Computed values

GGA-PBEsol predicts that Ti:Hf0.5Zr0.5O2 in the antipolar Pbca phase, 37.5 cation% Ti (σ = 0, single SQS configuration, Ti12Hf10Zr10O64) (remark: not checked against measurements) has a pseudocubic lattice parameter, shortest axis of 4.881 Å, a middle pseudocubic lattice parameter of 4.961 Å and a longest edge of the pseudocubic cell of 5.131 Å.
GGA-PBEsol predicts that P21/c ZrO2 with 6.25% of the cations replaced by Sc, charge-balanced by O vacancies at 1.56% site concentration (σ = 0, single SQS configuration, Zr30Sc2O63) (remark: not checked against measurements) has a pseudocubic lattice parameter, shortest axis of 5.134 Å, a middle pseudocubic lattice parameter of 5.198 Å and a longest edge of the pseudocubic cell of 5.296 Å.
r2SCAN+rVV10 predicts that P21/c ZrO2 with 6.25% of the cations replaced by Sc, charge-balanced by O vacancies at 1.56% site concentration (epitaxially strained to the (001) plane of the polar phase at -2% biaxial strain, in its own lowest-energy orientation, single Zr30Sc2O63 SQS) (remark: not checked against measurements) has a pseudocubic lattice parameter, shortest axis of 4.959 Å, a middle pseudocubic lattice parameter of 5.155 Å and a longest edge of the pseudocubic cell of 5.370 Å.
GGA-PBEsol gives Fe-doped tetragonal (P42/nmc) ZrO2 with Fe on 18.8% of cation sites and compensating vacancies on 4.69% of O sites (σ = 0, single SQS configuration, Zr26Fe6O61) (remark: not checked against measurements; the tetragonal cell is distorted, and is tetragonal only on average; an electronic state is unsure) a pseudocubic lattice parameter, shortest axis of 5.043 Å, a middle pseudocubic lattice parameter of 5.065 Å and a longest edge of the pseudocubic cell of 5.132 Å.
r2SCAN+rVV10 gives Yb:HfO2 in the antipolar Pbca phase, 12.5 cation% Yb, with compensating V_O on 3.12% of O sites (σ = 0, single SQS configuration, Hf28Yb4O62) (remark: not checked against measurements) a pseudocubic lattice parameter, shortest axis of 5.031 Å, a middle pseudocubic lattice parameter of 5.099 Å and a longest edge of the pseudocubic cell of 5.235 Å.
r2SCAN meta-GGA gives Ti:HfO2 in the non-polar Pbcn phase, 6.25% Ti on cation sites (epitaxially strained to the (001) plane of the polar phase at -3% biaxial strain, in its own lowest-energy orientation, single Hf30Ti2O64 SQS) (remark: not checked against measurements) a pseudocubic lattice parameter, shortest axis of 4.861 Å, a middle pseudocubic lattice parameter of 5.085 Å and a longest edge of the pseudocubic cell of 5.790 Å.
r2SCAN+rVV10 gives antipolar orthorhombic (Pbca) ZrO2 with Co on 9.38% of the cation sites and compensating vacancies on 4.69% of the O sites (stress-free, one quasi-random Zr29Co3O61 cell) (remark: not checked against measurements) a pseudocubic lattice parameter, shortest axis of 5.045 Å, a middle pseudocubic lattice parameter of 5.101 Å and a longest edge of the pseudocubic cell of 5.202 Å.
r2SCAN+rVV10 gives Gd-doped tetragonal (P42/nmc) HfO2 with Gd on 12.5% of cation sites and compensating vacancies on 3.12% of O sites (epitaxially strained to the (111) plane of the polar phase at -2% biaxial strain, in its own lowest-energy orientation, single Hf28Gd4O62 SQS) (remark: not checked against measurements; the tetragonal cell is distorted, and is tetragonal only on average) a pseudocubic lattice parameter, shortest axis of 5.101 Å, a middle pseudocubic lattice parameter of 5.105 Å and a longest edge of the pseudocubic cell of 5.110 Å.
DFT-LDA gives monoclinic ZrO2, space group P21/c, with Ti substituted on 37.5% of the cation sublattice (σ = 0, single SQS configuration, Zr20Ti12O64) (remark: not checked against measurements) a pseudocubic lattice parameter, shortest axis of 4.958 Å, a middle pseudocubic lattice parameter of 5.058 Å and a longest edge of the pseudocubic cell of 5.157 Å.
r2SCAN meta-GGA gives monoclinic HfO2, space group P21/c, with Ce substituted on 6.25% of the cation sublattice (epitaxially strained to the (111) plane of the polar phase at +1% biaxial strain, in its own lowest-energy orientation, single Hf30Ce2O64 SQS) (remark: not checked against measurements; the monoclinic phase is strongly distorted) a pseudocubic lattice parameter, shortest axis of 5.088 Å, a middle pseudocubic lattice parameter of 5.212 Å and a longest edge of the pseudocubic cell of 5.461 Å.
r2SCAN+rVV10 gives P21/c HfO2 with 9.38% of the cations replaced by Ni, charge-balanced by O vacancies at 4.69% site concentration (σ = 0, single SQS configuration, Hf29Ni3O61) (remark: not checked against measurements) a pseudocubic lattice parameter, shortest axis of 5.107 Å, a middle pseudocubic lattice parameter of 5.133 Å and a longest edge of the pseudocubic cell of 5.276 Å.
r2SCAN+rVV10 gives Ga-doped tetragonal (P42/nmc) ZrO2 with Ga on 12.5% of cation sites and compensating vacancies on 3.12% of O sites (epitaxially strained to the (001) plane of the polar phase at 0% biaxial strain, in its own lowest-energy orientation, single Zr28Ga4O62 SQS) (remark: not checked against measurements; the tetragonal cell is distorted, and is tetragonal only on average) a pseudocubic lattice parameter, shortest axis of 5.043 Å, a middle pseudocubic lattice parameter of 5.076 Å and a longest edge of the pseudocubic cell of 5.262 Å.
r2SCAN meta-GGA gives monoclinic (P21/c) ZrO2 with La on 12.5% and Ce on 6.25% of cation sites and compensating vacancies on 3.12% of O sites (σ = 0, single SQS configuration, Zr26La4Ce2O62) (remark: not checked against measurements) a pseudocubic lattice parameter, shortest axis of 5.249 Å, a middle pseudocubic lattice parameter of 5.297 Å and a longest edge of the pseudocubic cell of 5.394 Å.
r2SCAN+rVV10 gives Zr:HfO2 in the non-polar Pbcn phase, 50% Zr on cation sites (σ = 0, single SQS configuration, Hf16Zr16O64) a pseudocubic lattice parameter, shortest axis of 4.951 Å, a middle pseudocubic lattice parameter of 5.205 Å and a longest edge of the pseudocubic cell of 5.695 Å.
r2SCAN meta-GGA gives Ti-doped tetragonal ZrO2 (P42/nmc) with 12.5% of the cation sites substituted (σ = 0, single SQS configuration, Zr28Ti4O64) (remark: not checked against measurements) a pseudocubic lattice parameter, shortest axis of 5.060 Å, a middle pseudocubic lattice parameter of 5.077 Å and a longest edge of the pseudocubic cell of 5.264 Å.
DFT-LDA predicts that P21/c HfO2 with 9.38% of the cations replaced by Sr, charge-balanced by O vacancies at 4.69% site concentration (σ = 0, single SQS configuration, Hf29Sr3O61) (remark: not checked against measurements) has a pseudocubic lattice parameter, shortest axis of 5.111 Å, a middle pseudocubic lattice parameter of 5.146 Å and a longest edge of the pseudocubic cell of 5.270 Å.